Computed values

r2SCAN+SOC gives monoclinic Mg2Sn2As3P [C2, No. 5] a depth of the split-off band below the valence-band maximum of 0.25 eV, a spin-orbit-induced spin splitting in the valence band of 1 meV, an α (VB spin splitting) of 0.16 eV Å, a conduction band spin-splitting energy of 1 meV and a spin-splitting parameter α of the conduction band of 0.16 eV Å.
r2SCAN+SOC predicts that C16H36N4NiO4P2S4 [P-1] has a depth of the split-off band below the valence-band maximum of 0.16 eV, a spin-orbit-induced spin splitting in the valence band of 0.00 meV, an α (VB spin splitting) of 0.00 eV Å, a conduction band spin-splitting energy of 0.00 meV and a spin-splitting parameter α of the conduction band of 0.00 eV Å.
r2SCAN+SOC gives tetragonal Ba8As5Br [I-4, No. 82] a depth of the split-off band below the valence-band maximum of 0.24 eV, a spin-orbit-induced spin splitting in the valence band of 23 meV, an α (VB spin splitting) of 0.24 eV Å and a conduction band spin-splitting energy of 0.00 meV.
r2SCAN+SOC gives tetragonal LiLaPH [P4/nmm, No. 129] a depth of the split-off band below the valence-band maximum of 0.099 eV, a spin-orbit-induced spin splitting in the valence band of 0.00 meV, an α (VB spin splitting) of 0.00 eV Å, a conduction band spin-splitting energy of 0.00 meV and a spin-splitting parameter α of the conduction band of 0.00 eV Å.